Si(111) whose top-layer Si atoms each carry one H, etch step (*Si)3SiCl + Cl2(g) → (*Si)2SiCl2 + *SiCl (Cl2 breaking the Si-Si back bond), cell area 1.15 nm²
functional: transition-state theory on rev-vdW-DF2//r2SCAN+rVV10
remark: r2SCAN+rVV10 missed its lab check on barriers; a lower path may exist
log10 of the rate of crossing the barrier in s⁻¹ (from the gas at 1 Torr, per free site, 25 °C): -9.2
log10 of the rate of crossing the barrier in s⁻¹ (from the gas at 1 Torr, per free site, 250 °C): -4.2
log10 of the rate of crossing the barrier in s⁻¹ (from the gas at 1 Torr, per free site, 600 °C): -1.4
log10 of the rate constant of crossing the barrier in s⁻¹ (from the adsorbed state, 25 °C): -3.0
log10 of the rate constant of crossing the barrier in s⁻¹ (from the adsorbed state, 250 °C): 3.5
log10 of the rate constant of crossing the barrier in s⁻¹ (from the adsorbed state, 600 °C): 6.9

(101) surface of α-cristobalite SiO2 with 4.9 chlorine atoms per square nanometer, etch step (*O)3SiCl + HF(g) → (*O)3SiF + HCl(g) (HF replacing Cl), in-plane cell area of 1.63 nm²
functional: transition-state theory on HSE06-D3(BJ)//r2SCAN+rVV10 with a ωB97M-V cluster correction
remark: r2SCAN+rVV10 missed its lab check on barriers
log10 of the rate of crossing the barrier in s⁻¹ (from the gas at 1 Torr, per free site, 25 °C): -17.7
log10 of the rate of crossing the barrier in s⁻¹ (from the gas at 1 Torr, per free site, 250 °C): -9.0
log10 of the rate of crossing the barrier in s⁻¹ (from the gas at 1 Torr, per free site, 600 °C): -4.3
log10 of the rate constant of crossing the barrier in s⁻¹ (from the adsorbed state, 25 °C): -11.1